Calculated properties

| Crystal | Space group | System | Method | Remark | m_e* [m0] |
|---|---|---|---|---|---|
| rosiaite-type calcium metaantimonate | - | +0.8% (10-10) biaxial strain | PBEsol | - | 0.39 |
| AgPbLaTeO6 | F-43m | - | r2SCAN | - | 0.70 |
| alpha-Ga4GeO8 | No. 12 | at 3 gigapascals | PBE | - | 0.26 |
| Mg1 O3 Zn2 | No. 146 | - | PBEsol | - | 0.22 |
| YSc2Ga2N5 | R-3m | - | PBE | - | 0.42 |
| ilmenite-type zinc metagermanate | No. 148 | uniaxial [1-100] strain of +1% | PBE | - | 0.21 |
| Mo1 O8 Ta1 V1 | No. 8 | uniaxial [001] strain of +2% | PBEsol | - | 1.16 |
| Co1 Si1 V1 | No. 216 | -3% (001) biaxial strain | WC | - | 0.21 |
| Al1 H6 Li1 Na2 | No. 225 | uniaxial [110] strain of -2% | PBE | doubtful | 0.55 |
| Cl8 Sb1 Ta1 | No. 65 | at 1 gigapascals | optB88-vdW | - | 0.55 |
| Ca1 La2 O6 Ti1 | No. 14 | uniaxial [010] strain of +1.5% | LDA | - | 1.52 |
| Sc2AsPO8 | I-4m2 | -1.5% biaxial strain in the (001) plane | PBEsol | doubtful | 0.90 |